Computed values

BaSr7Cu2Co6O24 (Amm2) was studied in r²SCAN+U, where its volume per atom equals 11 Å3/atom.
Within r²SCAN+U, CaCrO$_{3}$ (P$\bar{1}$, triclinic) is found to have a volume per atom of 10 Å3/atom.
Within r2SCAN meta-GGA, Y15Si9C (P63mc) is found to have a volume per atom of 24 Å3/atom.
Ba$_{4}$Te$_{3}$F$_{2}$ (C2/m, monoclinic) was studied in r²SCAN+rVV10, where its volume per atom equals 34 Å3/atom.
FeIr$_{4}$Al$_{3}$ (P4/mmm, tetragonal) was studied in r2SCAN meta-GGA, where its volume per atom equals 13 Å3/atom.
LaPt$_{2}$Al (Pnma, orthorhombic) was studied in r2SCAN meta-GGA, where its volume per atom equals 21 Å3/atom.
Cu$_{5}$Au$_{6}$Si (Immm, orthorhombic) was studied in r2SCAN meta-GGA, where its volume per atom equals 15 Å3/atom.
Y$_{3}$RuGe$_{2}$ (Pnma, orthorhombic) was studied in r2SCAN meta-GGA, where its volume per atom equals 23 Å3/atom.